ωB97X-D3(BJ) predicts that the product complex of the gas-phase ligand exchange GaF3 + Al(N(CH3)2)3 → Ga(N(CH3)2)F2 + Al(N(CH3)2)2F (singlet) has a Ga–F distance (bond broken in the reaction) of 3.97 Å, a bond order (Mayer) of the Ga–F bond broken on going from reactants to products of 0.00, an Al–N distance (bond broken in the reaction) of 1.96 Å, a bond order (Mayer) of the Al–N bond broken on going from reactants to products of 0.66, a Ga-N bond distance (bond that forms during the reaction) of 1.97 Å and a Mayer bond order for the gallium–nitrogen bond established in the course of the reaction of 0.69.